DFT results

H2 adsorbed on methyl-modified amorphous SiO2 (SiOCH surrogate, 2.8 Si-CH3 and 1.4 OH groups/nm²) with O-H* converted to O-WCl4* by WCl5 through HCl elimination (A = 1.45 nm² per cell) was studied in r²SCAN+rVV10 (remark: one patch of a glass that a learned potential made; the reference surface relaxed to a lower form; the slab may have a lower form), where its shortest distance from the molecule's H to the surface's Cl equals 3.27 Å and its net Bader charge of the adsorbed molecule equals 0.00 e.
Within transition-state theory on r²SCAN+rVV10, the reaction Ru(tmm)(CO)3 → Ru(tmm)(CO)2* + CO (Ru(tmm)(CO)3 = tricarbonyl(trimethylenemethane)ruthenium) on pristine amorphous HfO2 (lateral cell area 1.19 nm², under 10 Pa of gas) (remark: one patch of a glass that a learned potential made) is found to have a Arrhenius activation energy of desorption of the gaseous product (250 °C) of 0.26 eV, a log10 of the prefactor of desorption of the gaseous product in s⁻¹ (250 °C) of 15.0 and a log10 of the rate constant of desorption of the gaseous product in s⁻¹ (250 °C) of 12.5.
The reaction [C6H6N]* + Si2Cl6 → Cl* + [C6H6N]Si(SiCl3)Cl2* at a full inhibitor layer of aniline (bound by aniline → C6H6N* + ½ H2; 2.7 per nm²) on clean W(110) surface (A = 1.48 nm² per cell) was studied in rev-vdW-DF2//r²SCAN+rVV10 (remark: not checked against measurements), where its reaction energy (from the separated reactants to the adsorbed products) equals -0.90 eV.
Within transition-state theory on optB88-vdW//r²SCAN+rVV10, tetrakis(tert-butoxo)hafnium adsorbed on TiN(111), with a full layer of NH in the places of the next N (1.47 nm² cell, gas at 10 Pa) (remark: not checked against measurements) is found to have a log10 of the equilibrium fractional coverage by the intact molecule, ignoring reactions (250 °C) of -4.5.
Tetrakis(dimethylamido)hafnium adsorbed on a full inhibitor layer of octylphosphonic acid (bound by OctPO3H2 → PC8H18O3* + ½ H2; 5.4 per nm²) on bare Cu(111) (1.48 nm² cell, gas at 10 Pa) was studied in transition-state theory on r²SCAN+rVV10 (remark: not checked against measurements; with estimated vibrations), where its log10 of the equilibrium fractional coverage by the intact molecule, ignoring reactions (250 °C) equals -10.8.
Within transition-state theory on rev-vdW-DF2//r²SCAN+rVV10, the reaction Ru(EtCp)2 → C14H17Ru* + H* (by C-H scission; Ru(EtCp)2 = bis(ethylcyclopentadienyl)ruthenium) at a full inhibitor layer of acetone (bound by acetone → C3H5O* + ½ H2; 4.4 per nm²), less one molecule per cell, on bare Ru(0001) (1.57 nm² cell, gas at 10 Pa) (remark: not checked against measurements; an unconfirmed saddle; the inhibitors move aside, over an unknown barrier; with estimated vibrations) is found to have a Arrhenius activation energy of the reaction from the adsorbed state (250 °C) of 0.56 eV, a log10 of the rate constant of the reaction from the adsorbed state in s⁻¹ (250 °C) of 7.4, a log10 of the reverse rate constant in s⁻¹ (250 °C) of 8.6 and a log10 of the reaction probability per collision (250 °C) of -2.3.
H2 adsorbed on hydroxylated monoclinic ZrO2(-111) (4.5 bridging OH per nm²) bearing the product of O-H* + MoOCl4 → O-MoOCl3* + HCl (A = 1.33 nm² per cell) was studied in r²SCAN+rVV10, where its shortest distance from the molecule's H to the surface's Zr equals 2.60 Å and its net Bader charge of the adsorbed molecule equals 0.01 e.
Within transition-state theory on optB88-vdW//r²SCAN+rVV10, the reaction N-[C6H12BO2]* + HfCl4 → N-HfCl3* + [C6H12BO2]Cl at a full inhibitor layer of pinacolborane (bound by HBpin + H* → BC6H12O2* + H2; 1.7 per nm²), less one molecule per cell, on NH2/NH-terminated amorphous Si3N4 (4.3 NH2/nm², 4.3 NH/nm²) (lateral cell area 1.16 nm², under 10 Pa of gas) (remark: not checked against measurements; its edge-sharing tetrahedra may be unusually reactive; one patch of a glass that a learned potential made; the slab has a lower form; with estimated vibrations) is found to have a log10 of the rate constant of the reaction from the adsorbed state in s⁻¹ (250 °C) of -9.8.
Within transition-state theory on ωB97M-V//r²SCAN+rVV10, the reaction MoH2(C5H5)* + H2 → MoH3* + CpH on Si(100)-(2×1), with one H on each dimer atom, carrying the product of Si-H* + MoCp2H2 → Si-MoH2(C5H5)* + CpH (1.18 nm² cell, gas at 10 Pa) (remark: not checked against measurements; the precursor's own reaction is doubtful) is found to have a Arrhenius activation energy of desorption of the gaseous product (250 °C) of 3.01 eV and a log10 of the rate constant of desorption of the gaseous product in s⁻¹ (250 °C) of -10.8.
Within rev-vdW-DF2//r²SCAN+rVV10, the reaction O-H* + HfCp2Cl2 → O-Hf(C5H5)2Cl* + HCl (HfCp2Cl2 = dichlorobis(cyclopentadienyl)hafnium) on disordered RuO2 layer on Ru(0001), with 3.8 OH per nm² (a model of ruthenium's native oxide) (1.57 nm² cell) (remark: not checked against measurements; its electronic state is in doubt; one patch of a glass that a learned potential made) is found to have a reaction energy (from the separated reactants to the adsorbed products) of -0.80 eV, a reaction energy (from the separated reactants to the separated products) of -0.29 eV and a desorption energy of the gaseous product of 0.51 eV.
Within r²SCAN+rVV10, the reaction O-H* + MoO2(acac)2 → O-MoO2(acac)* + Hacac (MoO2(acac)2 = bis(acetylacetonato)dioxomolybdenum) at a full inhibitor layer of aniline (bound by aniline + OH* → C6H6N* + H2O; 4.5 per nm²), less one molecule per cell, on a-Al2O3 with an OH site density of 7.2 sites/nm² (A = 1.11 nm² per cell) (remark: not checked against measurements; a higher saddle may lie on the way; one patch of a glass that a learned potential made; the slab has a lower form; the top may be a constrained point on the way into the layer) is found to have a transition-state energy (relative to the separated reactants) of 2.69 eV.
Within r²SCAN+rVV10, the reaction [O]* + MoOF4 → F* + [O]MoOF3* at a full inhibitor layer of acetic acid (bound by AcOH → C2H3O* + O* + ½ H2; 3.9 per nm²) on clean Mo(110) surface (A = 1.54 nm² per cell) (remark: not checked against measurements) is found to have a reaction energy (from the separated reactants to the adsorbed products) of -2.25 eV.